First-principles data

Crystal & Case & Method & Remark & Quadrupole coupling C_Q of ¹⁷O [MHz] \\
\hline
amorphous oxide with a metal composition of In:Ga:Zn = 1:3:2 & O atom (bonded to 2 Ga and 1 Zn; 2.78 Å from the defect) at interstitial H (charge -1; as H on metal; nearest metals Zn at 1.6 Å, In at 2.1 Å, Ga at 2.4 Å, Ga at 3.1 Å and Ga at 3.2 Å) & LAK on r2SCAN geometries & such values missed their lab check; a learned potential made the glass; usually not the lowest form at this charge; includes a lasting rearrangement of the glass & 4.16 \\